Simulation summary

DFT (PBEsol) gives Ga₂In₂N₅Ti (R3m) a V/N of 13.1 Å³ per atom. r2SCAN meta-GGA predicts that CuOSc₂ (R3m) has a density of states N(E) averaged over approximately EF ± 0.2 eV of 0.666 states/eV per atom and an average Fermi velocity of 2.322 10⁵ m/s.